| Formula | Space group | System | Theory | Remark | Result |
|---|---|---|---|---|---|
| SrAuO2 | Cmmm | - | HSE06 | doubtful: it includes the strain energy of another functional's geometry | formation energy -1.42 eV per atom |
| Hf6MoSi | Pm-3 | - | PBEsol | without LO-TO splitting | highest zone-center phonon 210 cm⁻¹ |
| SnGe | C2/m | -0.8% biaxial strain in the (001) plane | GFN1-xTB (tight binding) | - | volume 28.0 Å³ per atom |
| IrIn2BiO8 | Cmmm | -0.8% biaxial strain in the (001) plane | HSE06 | - | magnetic moment 0.17 μB per atom |